Computed values

| crystal | space group | system | theory | mean density of states in a window of roughly ±0.4 eV centred on E_F [states/eV per atom] |
|---|---|---|---|---|
| TaW2MoSi8 | C2/m | neutral C interstitial, 36-atom cell | HISS | 0.149 |